| Crystal | Symmetry | Case | measured | Method | Result |
|---|---|---|---|---|---|
| Br₂ClIPt | C2/m | - | - | rVV10 | average Cl nearest-neighbor distance 2.486 angstrom; average Br nearest-neighbor distance 2.539 angstrom |
| Zr2WMo3 | R-3m | - | - | PBEsol+DMFT | maximum long-time d-shell magnetic moment in the paramagnetic phase 0.042 μB; maximum instantaneous local moment of a d shell 1.768 μB; quasiparticle mass renormalisation 1.050 |
| Ba₂LaNbO₆ | R3̄ | - | - | r2SCAN meta-GGA | computed band gap 3.69 eV |
| CuGaSe₂ (copper gallium diselenide) | Pm | under an applied pressure of 0.5 GPa | CuGaSe2 (I-42d) at ambient pressure: band gap 1.69 eV (single crystal, listed with 7.7 K photoluminescence data) | DFT-LDA | computed band gap 0.31 eV |